DFT results

orthorhombic La6MgGa2 intermetallic [Immm, orthorhombic] by r²SCAN -> La 5d PDOS per atom integrated over occupied states 2.2, mean energy of the filled lanthanum 5d states measured from the Fermi level -0.99 eV, La 4f PDOS per atom integrated over occupied states 0.1, mean energy of the filled lanthanum 4f states measured from the Fermi level -0.64 eV, Ga 4s PDOS per atom integrated over occupied states 1.2, mean energy of the filled gallium 4s states measured from the Fermi level -5.76 eV
triclinic C14H12ClNO2 [P-1, triclinic] by r²SCAN+rVV10 -> C 2p PDOS per atom integrated over occupied states 2.7, VBM-referenced center of mass of the occupied C 2p partial DOS -5.28 eV, H 1s PDOS per atom integrated over occupied states 0.6, VBM-referenced center of mass of the occupied H 1s partial DOS -6.16 eV, O 2p PDOS per atom integrated over occupied states 4.5, VBM-referenced center of mass of the occupied O 2p partial DOS -5.03 eV
KHg2AuCl8 [P-1] by r²SCAN+rVV10 -> Cl 3p PDOS per atom integrated over occupied states 5.5, VBM-referenced center of mass of the occupied Cl 3p partial DOS -1.64 eV
Zn2VO4(OH) [Pnma] by r²SCAN -> H 1s PDOS per atom integrated over occupied states 0.3, VBM-referenced center of mass of the occupied H 1s partial DOS -6.62 eV
triclinic C26H24Cl2CoN4O8 [P-1, triclinic] by r²SCAN+rVV10 -> N 2p PDOS per atom integrated over occupied states 3.6, VBM-referenced center of mass of the occupied N 2p partial DOS -5.94 eV, H 1s PDOS per atom integrated over occupied states 0.6, VBM-referenced center of mass of the occupied H 1s partial DOS -7.22 eV, Co 3d PDOS per atom integrated over occupied states 7.2, VBM-referenced center of mass of the occupied Co 3d partial DOS -1.77 eV
trigonal cerium mercury bromide (CeHgBr6) [P-31m, trigonal] by r²SCAN+rVV10 -> Ce 5d PDOS per atom integrated over occupied states 2.1, Ce 4f PDOS per atom integrated over occupied states 1.0, VBM-referenced center of mass of the occupied Ce 4f partial DOS -0.76 eV, Hg 5d PDOS per atom integrated over occupied states 10, VBM-referenced center of mass of the occupied Hg 5d partial DOS -5.61 eV, Br 4p PDOS per atom integrated over occupied states 5.3
Mg3VO4 [P2/c] by r²SCAN+U -> V 3d PDOS per atom integrated over occupied states 3.6, VBM-referenced center of mass of the occupied V 3d partial DOS -1.15 eV, O 2p PDOS per atom integrated over occupied states 5.4, VBM-referenced center of mass of the occupied O 2p partial DOS -4.95 eV
monoclinic La3BiPN [P2_1/m, monoclinic] by r²SCAN+rVV10 -> Bi 6p PDOS per atom integrated over occupied states 3.8, mean energy of the filled bismuth 6p states measured from the Fermi level -1.46 eV, P 3p PDOS per atom integrated over occupied states 3.8, mean energy of the filled phosphorus 3p states measured from the Fermi level -2.22 eV, N 2p PDOS per atom integrated over occupied states 3.8, mean energy of the filled nitrogen 2p states measured from the Fermi level -2.32 eV